Calculated properties

- SiO2 (amorphous, 1.4 free OH/nm²), one impact of a neutral 5 eV Cl atom, impacting along the normal, with in-plane distances of 0.34 Å from O (0.6 Å below the surface top) and 1.46 Å from Si (1.2 Å below the surface top), at 0 K: r2SCAN+rVV10 on r2SCAN geometries (remark: not checked against measurements; one trajectory, not a mean; a learned potential made the glass) lasting energy change (of the relaxed slab holding the Cl and whatever left it, at rest, over the untouched slab and the free projectile) -0.77 eV
- clean (100) surface of silicon with buckled dimers in a p(2×2) arrangement, one impact of a neutral 25 eV Cl atom, 0 K slab, normal-incidence trajectory whose line lies 1.79 Å from one Si at the top and 0.84 Å from another Si 1.4 Å under the top: r2SCAN meta-GGA (remark: not checked against measurements; not converged with the k-mesh; one trajectory, not a mean; too near zero to tell its sign) lasting energy change (of the relaxed slab holding the Cl and whatever left it, at rest, over the untouched slab and the free projectile) -0.36 eV